Computed values

Formula	Symmetry	Method	Result	observed
ScGa3O6	C2/m	r2SCAN	density 5.22 g/cm³; energy above competing phases 13 meV/atom; cohesive energy 5.48 eV/atom	-
NiO	P63/mmc	r2SCAN	bulk modulus 214 GPa	NiO (Fm-3m): bulk modulus = 191 GPa